HSE06 hybrid DFT run on orthorhombic Mg4PbSe5 (Imm2) finished: heat of formation = -1.19 eV atom⁻¹
HSE12 run on Co4Ga3Ge (P4/mmm), (110) surface, 10.0 Å film finished: net spin moment = 0.74 Bohr magnetons per atom
BEEF-vdW run on tetragonal LaPd4Sn2 (P4_2/mnm), (001)-oriented surface, 10.6 Å film finished: vacuum work function = 4.23 eV
PET-OMat-S (machine-learned potential) run on orthorhombic Pd5Sn (Cmme), (110)-oriented surface, 9.1 Å film finished: surface energy = 1.14 J m-2
r2SCAN meta-GGA run on monoclinic SnSi5Ge6 (P2), antimony substitutional on germanium (Sb_{Ge}) (next to 3 Si and 1 Sn), 1 in 12 finished: cell length a = 5.715 Å, unit-cell edge length b = 5.667 Å, unit-cell edge length c = 8.935 Å, mean dopant-site bond length (CN = 4) = 2.639 Å, change in average atomic volume = 2.196 %
MS-B86bl run on rhombohedral K3YCl6 (R-3), neutral chlorine self-interstitial (Cl_{i}), 30-atom cell finished: calculated maximum bandgap in the neighbourhood of the Fermi energy = 4.477 eV, calculated highest occupied to lowest unoccupied eigenvalue gap = 1.102 eV
rSCAN run on rhombohedral Au4In5Sn3 (R3m) finished: DOS near EF (about ±0.4 eV) = 0.332 states/eV per atom
DFT (PBEsol) run on trigonal Rb2KRhCl6 (P-3m1), neutral chlorine vacancy (V_{Cl}), 30-atom cell finished: total spin moment per cell = 1 μ_B, largest on-site spin moment = 0.616 μ_B
DFT (PBEsol) run on hexagonal HfTiPd4Al2 (P-6m2) finished: heat of formation = -0.77 eV atom⁻¹
DFT (PBEsol) run on monoclinic CsCo3O6 (C2/m), (100)-oriented surface, 9.4 Å film finished: net spin moment = 0.20 Bohr magnetons per atom
r2SCAN meta-GGA run on Sn2Si5C (Pm), B substituting for C, 1 in 4 finished: DOS near EF (about ±0.4 eV) = 0.169 states/eV per atom
HSE06 hybrid DFT run on tetragonal MgLa2N2 (I4/mmm), (101)-oriented surface, 10.8 Å film finished: vacuum work function = 2.42 eV
r2SCAN meta-GGA run on D0c Pt3Al, lithium substitutional on aluminum (Li_{Al}), 1 in 8 (remark: doubtful: the cell's symmetry or starting geometry may have kept it from a lower structure) finished: cell length a = 5.492 Å, unit-cell edge length c = 7.777 Å, mean dopant-site bond length (CN = 12) = 2.758 Å, change in average atomic volume = -0.628 %
HISS run on tetragonal Ti2Rh (I4/mmm) finished: DOS near EF (about ±0.4 eV) = 0.327 states/eV per atom
r2SCAN+D3(BJ) run on Nb6C3N (R3), neutral Nb vacancy (site 1 of 2), 40-atom cell, from the pure elements finished: defect formation enthalpy ΔHf = 4.61 eV
r2SCAN meta-GGA run on trigonal Cd4Zn2S3Te3 (P3m1), mercury substitutional on cadmium (Hg_{Cd}) (site 2 of 4), 1 in 12 finished: energy of substitution = 1.08 eV
HSE06 hybrid DFT run on K3NiO2 (P42/mnm), (100) surface, 9.0 Å film finished: calculated band gap = 1.26 eV
HSE06+D3(BJ) run on 2H-tantalum diselenide (P6_3/mmc), copper substitutional on tantalum (Cu_{Ta}), 1 in 8 finished: DOS near EF (about ±0.4 eV) = 0.338 states/eV per atom
HISS+SOC run on trigonal Na2H6PtO6 (P-3), two-dimensional (2D) nanosheet, 1 layer finished: valence band maximum below the vacuum level = 6.58 eV
HSE12s run on tetragonal HfNb2Mo (P4/mmm) finished: DOS near EF (about ±0.4 eV) = 0.977 states/eV per atom
r2SCAN+rVV10 run on trigonal Mg2Al2S3Te2 (P-3m1) finished: harmonic mean of the directional hole effective masses = 0.368 m₀
DFT (PBEsol) run on NiCuF6 (R-3), (11-20) surface, 9.7 Å film finished: vacuum work function = 8.86 eV
DFT (PBEsol) run on monoclinic HfSc2Ru4In (C2/m) finished: volume per atom = 16.1 Å³ per atom
r2SCAN+rVV10 run on triclinic H4MnPO5F (P-1), neutral hydrogen vacancy (V_{H}) (site 2 of 4), 24-atom cell finished: total spin moment per cell = 9 μ_B, largest on-site spin moment = 4.393 μ_B
BEEF-vdW run on LaY2Sc2, thin (101)-oriented layer, about 12 Å thick (on the ordered crystal's own axes) finished: DOS near EF (about ±0.2 eV) = 1.636 states/eV per atom
r2SCAN meta-GGA run on trigonal Co4Pd3Ni3 (P3m1) finished: DOS near EF (about ±0.4 eV) = 0.989 states/eV per atom, spin polarisation of the electronic states near the Fermi level = -70.08 %, arithmetic mean of the Voigt and Reuss shear moduli = 77.68 GPa, VRH Young's modulus = 206.1 GPa, second-order elastic constant C11 = 334.1 GPa, second-order elastic constant C12 = 156.6 GPa
HSE06 hybrid DFT run on monoclinic Hf3Nb3TiC7 (Cm), neutral niobium-on-hafnium antisite (Nb_{Hf}) (site 3 of 3), 42-atom cell finished: DOS near EF (about ±0.4 eV) = 0.211 states/eV per atom
PBE0 run on rhombohedral Ca3ScCoO6 (R-3c), zinc substitutional on cobalt (Zn_{Co}), 1 in 4 finished: calculated highest occupied to lowest unoccupied eigenvalue gap = 2.459 eV, total spin moment per cell = 1 μ_B, largest on-site spin moment = 1.025 μ_B
WC run on hexagonal titanium diboride, tin substitutional on titanium (Sn_{Ti}), 1 in 8 (remark: doubtful: it includes the strain energy of another functional's geometry) finished: energy of substitution = 7.54 eV
WC run on tetragonal Ca2Sn2AsP (P4mm), (110)-oriented surface, 5.9 Å film (remark: doubtful: it includes the strain energy of another functional's geometry) finished: surface energy = 0.52 J m-2
r2SCAN meta-GGA run on tetragonal VCo4Ga3 (I4/mmm), (100)-oriented surface, 10.0 Å film (remark: doubtful: the cell isn't fully relaxed) finished: surface energy = 1.95 J m-2
PET-OMat-S (machine-learned potential) run on tetragonal RuNiCu4 (P4/mmm) finished: volume per atom = 12.0 Å³ per atom